* FeRh₈Pt₂ intermetallic in C2/m: r²SCAN N(EF) with SOC 1.16 per eV per atom, E_coh with spin-orbit coupling 5.24 eV per atom
* LaNi₄Sn₁₂ intermetallic in Im3̄: r²SCAN real relative permittivity (n² − k²) at 633 nm -6.2, absorptive part ε2 of the complex permittivity for 633 nm light 33
* RuAl₄ intermetallic in Cm, 99Ru Mössbauer spectrum: r²SCAN mean IS (vs. metallic Ru) -0.43 mm/s
* K14Ba2O9 in P-3: r²SCAN average volume per atom 23 Å3/atom
* Ag3CrCl2F6 in C2/m: r2SCAN+U Fermi-level density of states 0.26 per eV per atom
* MgCoNiSn in F-43m: r²SCAN fractional change in magnetic moment per fractional change in volume 0.90, incompressibility K 118 GPa
* MnGaIO₆ in P3̄1c: r²SCAN net spin moment 0.0 μB per atom
* Sr₂Au₇Ga intermetallic in P4̄m2: r²SCAN Ga quadrupolar coupling constant CQ (absolute value) 13.7 MHz, Ga NQR frequency ν_NQR (highest line) 6.87 MHz
* sodium niobium chloride NaNb₃Cl₈ in R3̄m: r2SCAN shifted to the HSE06 gap calculated excess of the optical onset over the energy gap 0.02 eV, E_onset (direct absorption, α = 10/μm) 1.88 eV, coefficient of direct absorption for 589 nm light 20 per μm, limiting efficiency of a 0.5-micrometre-thick solar cell based on the direct absorption spectrum 27.0 %
* magnesium mercury selenide MgHgSe₂ in Cm: r2SCAN+rVV10 K0 51 GPa
* MnAu6Zn5 in P2/m: r²SCAN occupation n_3d per Mn atom 5.5, centre of gravity of the occupied Mn 3d states with respect to the Fermi energy -3.57 eV, occupation n_5d per Au atom 9.8, centre of gravity of the occupied Au 5d states with respect to the Fermi energy -5.14 eV, occupation n_3d per Zn atom 10, centre of gravity of the occupied Zn 3d states with respect to the Fermi energy -7.89 eV
* yttrium copper gallium germanide Y₃CuGa₃Ge₂ in P6̄2m: r²SCAN bare Drude plasma energy 3.63 eV, lowest unscreened intraband plasma energy over electric-field directions 3.53 eV, energy of the lowest-lying plasmon 14.71 eV, opaque-surface solar absorptance α_sol 43 %, visible light transmission (VLT) through a 10 nm film 20 %, width of the hyperbolic region 0.00 eV
* ScCo₂Ga intermetallic in Fm3̄m: r²SCAN K0 106 GPa
* NiAsF in P2₁: r²SCAN average volume per atom 14 Å3/atom
* V₂WRh₉ intermetallic in R3̄m: r²SCAN average Bader charge of V 1.29 e, average Bader charge of W 1.11 e, average Bader charge of Rh -0.41 e
* Hf3TiIn2C2 in P3m1: r²SCAN reflectivity at 450 nm 47 %, reflectivity at 550 nm 51 %, reflectivity at 633 nm 50 %, reflectivity at 650 nm 50 %
* Ca2Cu3ZnP4 in P-4m2: r²SCAN (remark: metallic, and in good metals electrons carry most of the heat) Pugh's ratio B/G 2.29, longitudinal sound velocity 5.61 km/s, shear sound velocity 2.95 km/s, vm 3.30 km/s, T_Debye 387 K, κph,min 1.0 W m⁻¹ K⁻¹
* C21H30AuF6Sb in R3: r2SCAN+rVV10 ab-plane hole mass 6.0 m_e, hole eff. mass (c direction) 15 m_e
* calcium lead tin selenide CaPb₂SnSe₄ in P2/m: r2SCAN+rVV10 shifted to the HSE06 gap refractive index nb at 589 nm 4.22, n(589 nm) at 48° from the a axis 4.28, principal refractive index at 589 nm (axis inclined 29° to c) 4.56
* Pb4Zr3TiO12 in P1: r²SCAN elastic stiffness constant C44 34.0 GPa, elastic stiffness constant C55 37.6 GPa, elastic stiffness constant C66 39.9 GPa, elastic stiffness constant C14 25.7 GPa, elastic stiffness constant C15 9.8 GPa, elastic stiffness constant C16 -8.7 GPa
* Zr₆CoAu₂ intermetallic in P6̄2m: r²SCAN absorptive part of the interband relative permittivity at 0.5 eV 96, absorptive part of the interband relative permittivity at 0.75 eV 69, absorptive part of the interband relative permittivity at 1 eV 39, absorptive part of the interband relative permittivity at 1.25 eV 29, absorptive part of the interband relative permittivity at 1.5 eV 28, absorptive part of the interband relative permittivity at 2 eV 19
* yttrium silver silicide YAgSi₂ in Cmcm: r²SCAN λ_dip (reflectance) 480 nm, R_min at the reflectivity dip 49 %
* BaNi2F6 in P-31m: r2SCAN+U average Bader charge of Ba 1.77 e, average Bader charge of Ni 1.49 e, average Bader charge of F -0.79 e
* AgZnAl₂ intermetallic in R3m: r²SCAN Fermi-level density of states 0.18 per eV per atom